{"compound": "rhombohedral GeAs2O7", "space_group": "R-3c", "method": "G0W0@r²SCAN (with r²SCAN's spin-orbit coupling added)", "theoretical least direct gap by G0W0 with spin-orbit coupling [eV]": 6.12, "theoretical excess of the least direct gap over the band gap by G0W0 with spin-orbit coupling [eV]": 0.00}
{"compound": "kyanite (Al2SiO5)", "experiment": "shear modulus 96.6 GPa (kyanite, 298 K); Al2SiO5 (sillimanite, Pnma): Young's modulus 236 GPa (single crystal, isotropic average)", "method": "r²SCAN", "shear modulus [GPa]": 134, "Young's modulus [GPa]": 326}
{"compound": "monoclinic Hf2GeO6", "space_group": "C2/c", "method": "r²SCAN", "formation energy [eV per atom]": -3.12}
{"compound": "orthorhombic Zr3CuN(010) slab", "space_group": "Cmcm", "method": "r²SCAN", "surface energy [J/m²]": 2.04}